formula	space group	case	functional	result
La3IrNi2Sn3	P-62m	(10-10) surface, 6.4 Å film	HSE06	DOS within ~0.2 eV of E_F 0.474 states/eV per atom
Ti2Rh3	I4/mmm	-	LDA	calculated band-gap energy 0.0 eV
Mg2Ir5AlB2	P4/mbm	neutral Ir vacancy (14-fold site), 40-atom cell, from the pure elements	PBEsol	E_f 2.0 eV
monoclinic C8Hf5Ti3	Cm	boron-on-carbon substitution (site 4 of 8), 1 in 24	PBEsol	DOS within ~0.4 eV of E_F 0.175 states/eV per atom